Computed values

1. the aqueous cleavage of the Si-O bond of Si(OSiH3)2Cl-OSiH3 (a cluster model of SiO2) by water, 3 further explicit waters, in pure water, associative path: r2SCAN-D4/SMD//B3LYP-D4 (remark: this method missed its lab check) Gibbs free energy of the reactant complex relative to the separated reactants at 25 °C 25.6 kJ/mol, ΔG‡(TS1) vs. separated reactants (Si–O formation, 25 °C) 49.2 kJ/mol, ΔG of the first intermediate (adduct) vs. separated reactants at 25 °C 36.6 kJ/mol, ΔG‡(TS2, H transfer) measured from the separated reactants at 25 °C 58.6 kJ/mol, relative Gibbs energy of the adduct INT2 (25 °C, separated reactants as zero) 49.2 kJ/mol, free energy of adduct intermediate IM3 with respect to the isolated reactants at 25 °C 47.9 kJ/mol
2. cleavage of the Si–N bond of the silicon nitride cluster model Si(OH)₃-N(SiH₃)₂ by NH₃ in aqueous solution, associative pathway, 3 additional explicit waters, etchant concentration 1 mol/L: ωB97M-V/C-PCM//B3LYP-D4 (remark: this method missed its lab check) Gibbs free energy of the reactant complex relative to the separated reactants at 25 °C 22.7 kJ/mol, ΔG‡(TS1) vs. separated reactants (Si–N formation, 25 °C) 113.8 kJ/mol, free energy of the adduct intermediate relative to the isolated reactants at 25 °C 98.0 kJ/mol, relative Gibbs energy of the post-reaction complex (25 °C, separated reactants as zero) 25.0 kJ/mol